Computed values

- Al4NiPdY2 [Amm2, #38], at the lattice parameters of Y2PdAuAl4: DFT-r2SCAN average nearest-neighbour interatomic distance 2.591 Å, avg. NN distance at the Ni site (9 neighbors) 2.728 Å
- Au2GeHgSSe2Te [P1, #1], at the lattice parameters of Ag2HgGeTeSSe2: DFT-PBEsol average nearest-neighbour interatomic distance 2.436 Å, avg. NN distance at the Au site (4 neighbors) 2.700 Å
- GeMg6O8 [Fm-3m, #225], -4.5% (001) biaxial strain, out-of-plane dimension fixed: DFT-r2SCAN average nearest-neighbour interatomic distance 1.945 Å, minimum first-shell distance around O 1.876 Å, largest O–ligand distance in the first coordination shell 2.096 Å
- body-centered tetragonal indium, +1.6% uniaxial deformation along [110], cell otherwise fixed: DFT-r2SCAN average nearest-neighbour interatomic distance 3.235 Å, minimum first-shell distance around In 3.235 Å, largest In–ligand distance in the first coordination shell 3.438 Å
- AgPdSc [Cmcm, #63], +4.5% shear deformation between [010] and [100]: DFT-r2SCAN average nearest-neighbour interatomic distance 2.779 Å, minimum first-shell distance around Ag 2.794 Å, largest Ag–ligand distance in the first coordination shell 3.503 Å
- AgCu5 [P4/mmm, #123], +1.5% uniaxial deformation along [110], cell otherwise fixed: DFT-r2SCAN average nearest-neighbour interatomic distance 2.525 Å, minimum first-shell distance around Cu 2.492 Å, largest Cu–ligand distance in the first coordination shell 2.759 Å
- HgMg3S2Te2 [Cm, #8], at the lattice parameters of HgMn3S2Te2: DFT-PBEsol average nearest-neighbour interatomic distance 2.503 Å, mean distance between the Mg site and its first-shell neighbors 2.493 Å
- CoFe2Ni2Pt [P4mm, #99], -2.4% (110) biaxial strain, out-of-plane dimension fixed: DFT-r2SCAN average nearest-neighbour interatomic distance 2.468 Å, minimum first-shell distance around Fe 2.438 Å, largest Fe–ligand distance in the first coordination shell 2.563 Å
- HfO6Si2 [Cm, #8], at the lattice parameters of HfTi2O6: DFT-r2SCAN average nearest-neighbour interatomic distance 1.875 Å, avg. NN distance at the Si site (6 neighbors) 1.924 Å
- ClLuTe [P4/nmm, #129], at the lattice parameters of CeTeCl: DFT-PBEsol average nearest-neighbour interatomic distance 3.026 Å, avg. NN distance at the Lu site (9 neighbors) 3.122 Å
- Co2LaN2Sr [P-4m2, #115], at the lattice parameters of SrLaRh2N2: DFT-r2SCAN average nearest-neighbour interatomic distance 2.162 Å, avg. NN distance at the Co site (2 neighbors) 1.898 Å
- AlBaSr2 [P4mm, #99], at the lattice parameters of Sr2CaAl: DFT-PBEsol average nearest-neighbour interatomic distance 3.463 Å, avg. NN distance at the Ba site (13 neighbors) 3.828 Å
- AlIn2Sb3 [P3m1, #156], at the lattice parameters of In2GaSb3: DFT-r2SCAN average nearest-neighbour interatomic distance 2.749 Å, avg. NN distance at the Al site (4 neighbors) 2.723 Å
- BiInO2S [P4mm], on the lattice of BiGaO2S: DFT-r2SCAN average nearest-neighbour interatomic distance 2.176 Å, avg. NN distance at the In site (5 neighbors) 2.132 Å
- Cd5STe4 [I-4, #82], +1.12% shear deformation between [001] and [110]: DFT-HSE06 average nearest-neighbour interatomic distance 2.701 Å, minimum first-shell distance around Te 2.824 Å, largest Te–ligand distance in the first coordination shell 2.853 Å
- MoCu6Al [P4/mmm], on the lattice of MoNi6Al: DFT-r2SCAN average nearest-neighbour interatomic distance 2.490 Å, avg. NN distance at the Cu site (12 neighbors) 2.517 Å